Computed values

r2SCAN with spin–orbit coupling predicts that La3TiP5 (P63/mcm) (remark: The undoped crystal's own electrons and holes change the coefficient by 10 μV/K or more up to 10²¹ per cm³ at 300 K, up to 10²¹ at 600 K and up to 10²¹ at 900 K, and the second set's often at heavier doping and lower temperature too. Those values hang on the overlap, and on giving electrons and holes the same relaxation time. r2SCAN can close a real gap. HSE06 gives these bands no gap) has a undoped Seebeck coefficient with scattering by density of states (300 K) of 0 μV/K, a undoped Seebeck coefficient with scattering by density of states (600 K) of 17 μV/K and a undoped Seebeck coefficient with scattering by density of states (900 K) of 26 μV/K.
HSE06 with spin–orbit coupling predicts that holes in vacancy-ordered double perovskite Cs2PtCl6 (remark: The holes are so heavy that they may hop rather than move in bands, which the calculation assumes) has a Seebeck coefficient at 900 K (doping 1e+18 per cm³) of 801 μV/K, a Seebeck coefficient at 900 K (doping 1e+19 per cm³) of 603 μV/K, a Seebeck coefficient at 900 K (doping 1e+20 per cm³) of 404 μV/K and a Seebeck coefficient at 900 K (doping 1e+21 per cm³) of 204 μV/K.